{"formula": "reaction Ru(cymene)(chd)* → Ru(cymene)* + chd* on Ru(0001)", "case": "chd: 1,3-cyclohexadiene, cymene: p-cymene", "xc": "RPBE//rev-vdW-DF2", "remark": "this method puts whole depositions too far uphill", "reaction energy E_rxn, non-interacting separate adsorbates [eV]": -2.46}